hybrid DFT (HSE06) predicts that Ba3CaTe4 (Cmmm) has a computed largest energy gap near the Fermi level of 2.269 eV and a computed ε(lowest unoccupied) − ε(highest occupied) of 2.269 eV.

DFT (r2SCAN) gives a neutral O interstitial in Sr4TiCoO8 (Cmmm) (28-atom cell) (remark: doubtful) a computed largest energy gap near the Fermi level of 0.513 eV and a computed ε(lowest unoccupied) − ε(highest occupied) of 0.513 eV.